{"compound": "aluminum indium phosphide (Al3InP4)", "space_group": "P-43m", "system": "+0.5% equibiaxial strain in (001)", "method": "PBE+D3", "remark": "without LO-TO splitting", "maximum zone-center phonon frequency (no LO-TO splitting) [1/cm]": 423}
{"compound": "Fe6PtNi intermetallic", "space_group": "P-6m2", "method": "EAM (force field)", "remark": "without LO-TO splitting", "maximum zone-center phonon frequency (no LO-TO splitting) [1/cm]": 279}